Computed values

SevenNet-0 (machine-learned potential) run on orthorhombic-II hafnium oxide, biaxially strained by +3% in the (001) plane, cell otherwise fixed finished: energy difference ΔE with respect to the unstrained lattice = 23.34 meV per atom, average in-plane stress (σxx + σyy)/2 (tensile > 0) = 11.41 GPa